First-principles data

r2SCAN+rVV10 predicts that triclinic SrAg₂SiSe₃S (P1) has an electron effective mass along a direction 3° from [110] of 0.16 m_e, an electron effective mass along a direction 4° from [101] of 0.26 m_e and an electron effective mass along a direction 6° from [011] of 0.40 m_e.